the barium strontium titanium oxide Ba2SrTi3O9 [P4mm] (-2.4% biaxial (001) strain at constant perpendicular cell length) was studied in revPBE, where its hole mass (harmonic mean over directions) equals 1.323 m_e, its energy relative to the unstrained cell equals 18.18 meV/atom and its mean in-plane stress, positive in tension equals -9.768 GPa. An isolated sheet of ordered Hf0.5Zr0.5SnS4 was studied in WC, where its hole mass (harmonic mean over directions) equals 0.349 m_e. Within DFT (PBEsol), Pb2O3 (lead sesquioxide) [P2_1/c] is found to have a hole mass (harmonic mean over directions) of 2.358 m_e. CdHgZn2S4 [Cm] was studied in TPSS, where its hole mass (harmonic mean over directions) equals 0.319 m_e.